We ran MACE-MPA-0 (machine-learned potential) on RuRh₂Ga₃ (P4/mmm) and found that its cell volume per atom is 14.0 Å³ per atom. We ran vdW-DF3-opt1 on chalcopyrite AgGaSe₂ (I4̄2d) (+2.25% shear deformation between [001] and [110]) and found that its strain energy per atom is 0.703 meV per atom and its stress in shear is 0.429 GPa. We ran DFT (r2SCAN) on ZrW₂HfC₄ (C2/m) and found that its cell volume per atom is 11.4 Å³ per atom. We ran optPBE-vdW on Mg₂SiTe₄ (I4̄2m) and found that its softest optical mode frequency at q = 0 (negative if unstable) is 47.19 cm-1.